Computed values

When ScAg3Au (Cm) is calculated with r2SCAN meta-GGA, the V_zz at the Sc nucleus is 1.36 ×10²¹ V/m², the asymmetry parameter of the electric field gradient at Sc is 0.88, the size of the Sc NMR quadrupolar coupling C_Q is 7.21 MHz and the position of the highest-frequency peak in the scandium NQR spectrum is 1.42 MHz.
We ran r2SCAN meta-GGA on monoclinic BaAu4Ge2 (C2/m) and found that its interband imaginary permittivity ε″ at 0.5 eV is 34, its interband imaginary permittivity ε″ at 0.75 eV is 34, its interband imaginary permittivity ε″ at 1 eV is 27, its interband imaginary permittivity ε″ at 1.25 eV is 28, its interband imaginary permittivity ε″ at 1.5 eV is 22 and its interband imaginary permittivity ε″ at 2 eV is 21.